First-principles data

We ran DFT-PBEsol on the (11-20) surface of SrCu (R-3m) (8.5 Å film) and found that its calculated VBM–CBM gap is 0.00 eV.
When WRu2Al (P4/mmm) is calculated with PET-OMat-S (machine-learned potential) (remark: without LO-TO splitting), the highest phonon wavenumber at q = 0 (without LO–TO splitting) is 342 cm⁻¹.
When Ba2Ca2Ag4Te3SF4 (I4mm) is calculated with DFT-r2SCAN, the E_form is -2.13 eV/atom.
We ran DFT-r2SCAN on CaF2 (P42/mnm) and found that its bulk modulus is 72 GPa. Experiment gives CaF2 (phase not stated) a bulk modulus of 86.5 GPa (single crystal, 194.5 K, from single-crystal elastic constants).
When Ge substituting for Si in Ir3Si (I4/mcm) (12.5% Ge) is calculated with DFT-r2SCAN, the lattice constant a is 5.249 Å, the cell length c is 8.005 Å, the average distance from the dopant site to its 8 nearest neighbors is 2.557 Å and the relative change in volume per atom is 0.521 %.
We ran DFT-PBEsol on Cd substituting for Cu (site 1 of 2) in AgCu2O4 (P-1) (25% Cd) and found that its electronic density of states near the Fermi level (within about 0.4 eV) is 0.397 states/eV per atom.
When a substitutional nickel impurity at the rhodium site (Ni_Rh) in Mg5RhAg (P4/mmm, tetragonal) (1-in-4 replacement) is calculated with DFT-PBEsol, the electronic density of states near the Fermi level (within about 0.4 eV) is 0.426 states/eV per atom.
We ran TPSSh on Sr3Ga2P4 (C2/c, monoclinic) and found that its calculated VBM–CBM gap is 1.64 eV.
We ran r2SCAN+rVV10 on a Ba4Rh2AuZn(11-20) slab (P-6m2, hexagonal) (4.5 Å slab) and found that its electronic density of states near the Fermi level (within about 0.2 eV) is 0.916 states/eV per atom.
We ran DFT-r2SCAN on SrAu2SnS4 (I222, orthorhombic) and found that its effective mass of electrons is 0.42 m0.
When a substitutional hafnium impurity at the niobium site (Hf_Nb) in VNb2TaC4 (P4/mmm, tetragonal) (1-in-8 replacement) is calculated with PET-OMat-S (machine-learned potential), the substitution energy is -0.95 eV.
We ran r2SCAN+rVV10 on Fe substituting for Mo in W2MoSe2Te4 (P-6m2) (1 in 4) and found that its substitution energy is 2.43 eV.
We ran HSE03 on Cd3Hg2S2Te3 (Cm, monoclinic) and found that its calculated minimum vertical band gap is 0.428 eV.
When Lu4Sc2IrO12 (P1, triclinic) is calculated with HISS, the largest single-site spin moment (m_max) is 1.563 μB and the Sc6IrO12–Lu6IrO12 mixing energy (R-3 endmembers as reference) is 6.060 meV atom⁻¹.
We ran DFT-PBEsol on WMoSi2 (P4mm) and found that its average volume per atom is 13.8 A^3/atom.
We ran DFT-PBEsol on CoNbGe2 (P4/nmm, tetragonal) and found that its E_form is -0.39 eV/atom.